Computed values

[r²SCAN+rVV10] a-SiO2 with a surface OH coverage of 4.1 per nm², MoO2Cl2 adsorbed on a full inhibitor layer of pyridine (bound by pyridine → pyridine*; 2.1 per nm²), lateral cell area: 1.45 nm² (remark: one patch of a glass that a learned potential made; the slab has a lower form): shortest distance from the molecule's O to the surface's H = 1.82 Å, shortest distance from the molecule's Mo to an inhibitor's N = 2.31 Å, height of the precursor's Mo above the undisturbed layer's top heavy atom = -0.5 Å, net Bader charge of the adsorbed molecule = -0.17 e